Calculated properties

| crystal | symmetry | functional | remark | ferromagnetic stabilization energy relative to the lowest competing magnetic order [meV per magnetic atom] |
|---|---|---|---|---|
| Na3MoO4 | P-1 | r2SCAN+U | the magnetic order is undecided | 0.0 |
| hexagonal Ba$_{3}$OsN$_{3}$ | P6$_{3}$/m, No. 176 | r2SCAN+rVV10 | - | -54 |
| VCo | Pm-3m | r2SCAN | - | 78 |
| orthorhombic MoPt$_{5}$ | Cmmm, No. 65 | r2SCAN | the magnetic order is undecided | 1 |
| tetragonal MnFeCo$_{2}$ | P4/mmm, No. 123 | r2SCAN | - | 191.1 |
| orthorhombic MgVO$_{3}$ | Cmcm, No. 63 | r2SCAN+U | the magnetic order is undecided | -0.4 |
| rhombohedral CuCrF$_{6}$ | R-3, No. 148 | r2SCAN+U | - | -136 |
| monoclinic InIrO$_{4}$ | P2/c, No. 13 | r2SCAN | - | -17.4 |
| triclinic copper metavanadate | P-1, No. 2 | r2SCAN | the magnetic order is undecided | -0.3 |
| monoclinic Li$_{3}$FeCr$_{2}$O$_{6}$ | C2/m, No. 12 | r2SCAN+U | the magnetic order is undecided | -48 |